Relaxed structures from a DFT study of cleavage through a sheet of Nb on Mo sites in the (001) plane of MoSi2 (I4/mmm); C11b structure, 2.44 Nb per nm² or 1 per 4 primitive cells of the plane, neutral cell, cut between atomic planes 1.33 Å apart, with Si outermost on both sides

They can include metastable forms, forms that only their symmetry keeps from distorting, and reference structures, such as a clean host or a free molecule. Many lattices were held, and may come from another functional. Learned potentials proposed many of the starting structures, and made any amorphous part.

A slab (11 Mo, 1 Nb and 24 Si atoms), relaxed in r2SCAN with the first 12 atoms held:
36
Lattice="6.4041 0 0 0 6.4041 0 0 0 22.9" pbc="T T F"
Si 1.602 1.601 10.159
Si 4.804 1.601 10.159
Si 1.602 4.803 10.159
Si 4.804 4.803 10.159
Mo 0.001 0 11.446
Mo 3.203 0 11.446
Mo 0.001 3.202 11.446
Mo 3.203 3.202 11.446
Si 1.602 1.601 12.734
Si 4.804 1.601 12.734
Si 1.602 4.803 12.734
Si 4.804 4.803 12.734
Si 0.001 0 6.354
Si 3.204 0 6.354
Si 0.001 3.201 6.354
Si 3.204 3.201 6.354
Mo 1.602 1.601 7.576
Mo 4.804 1.601 7.579
Mo 1.602 4.803 7.571
Mo 4.804 4.803 7.576
Si 0.003 3.203 8.843
Si 3.202 3.203 8.843
Si 0.003 6.402 8.843
Si 3.202 6.402 8.843
Si 3.21 0.007 14.052
Si 6.398 0.007 14.052
Si 3.21 3.194 14.052
Si 6.398 3.194 14.052
Mo 1.602 1.601 15.295
Mo 1.602 4.803 15.308
Mo 4.804 4.803 15.295
Nb 4.804 1.601 15.584
Si 0.082 3.283 16.557
Si 3.122 3.283 16.557
Si 0.082 6.322 16.557
Si 3.122 6.322 16.557

A periodic cell of the crystal with a sheet of the guest (Mo11NbSi24), relaxed in r2SCAN with its height free:
{"group": "C2/m", "cell": {"a": 9.057, "b": 9.057, "c": 11.995, "beta": 100.88}, "sites": [["Mo", "2c", 0, 0, 0.5], ["Mo", "4f", 0.25, 0.25, 0.5], ["Mo", "4i", 0.1659, 0, 0.1658], ["Mo", "4i", 0.167, 0.5, 0.1658], ["Mo", "8j", 0.0835, 0.2495, 0.8342], ["Nb", "2d", 0, 0.5, 0.5], ["Si", "4i", 0.056, 0, 0.7242], ["Si", "4i", 0.0561, 0.5, 0.7243], ["Si", "4i", 0.1107, 0.5, 0.9429], ["Si", "4i", 0.111, 0, 0.9436], ["Si", "4i", 0.2204, 0, 0.3888], ["Si", "4i", 0.224, 0.5, 0.3888], ["Si", "8j", 0.0278, 0.2482, 0.6112], ["Si", "8j", 0.1391, 0.25, 0.0567], ["Si", "8j", 0.194, 0.25, 0.2758]]}
